Computed values

- clean Ru(0001) compared with amorphous SiO2 with an OH density of 4.1 nm⁻², initial uptake of RuO4 after the inhibitor C6H6 (100 Pa; a full layer wherever it stays), at 10 Pa precursor: transition-state theory on optB88-vdW//r²SCAN+rVV10 (no better than guessing on published processes) (remark: r2SCAN+rVV10 missed its lab check on sticking probabilities; first steps on ideal surfaces, not a film's selectivity; one patch of a glass that a learned potential made; the limits are for a further step that takes 1 s or no time; the slab has a lower form; this approach missed its lab check on selectivity; uptake on Ru(0001) may be too high) lower bound on the base-10 logarithm of the uptake rate on Ru(0001) relative to SiO2 at 150 °C 10.1, upper limit of the common logarithm of the uptake rate on Ru(0001) divided by that on SiO2, 150 °C 22.2